Simulation summary

Calculations on RhO(hfac) adsorbed on Rh(211) (hfac: hexafluoroacetylacetonate) with rev-vdW-DF2 yield a longest C-F bond length in the adsorbate of 1.36 Å.